Simulation summary

Compound & Case & Functional & Remark & Result \\
\hline
free-standing (110) slab of cubic (Fm-3m) HfO2 with 8 cation layers & 2 H2O adsorbed on each surface per 36 Å² cell & one-shot HSE06 on r2SCAN+rVV10 orbitals and geometries & the same calculation in r2SCAN+rVV10 missed its lab check; the film left that phase as it relaxed, and what it became depends on the search; rough, as the bare film leaves this phase & energy change from the bare film (per H2O taken up, negative if favorable) -1.807 eV \\
free-standing (011) slab of polar orthorhombic (Pca21) ZrO2 with 8 cation layers & [001] polar axis, oxygen replaced with nitrogen on the positive face and with fluorine on the negative, 1 per face per 38 Å² cell & r2SCAN on r2SCAN+rVV10 geometries & not checked against measurements; rough, as the bare film leaves this phase & energy change from the bare film (per pair of charges put on the faces, taking up HF and NH3 and giving off H2O, negative if favorable) 1.941 eV \\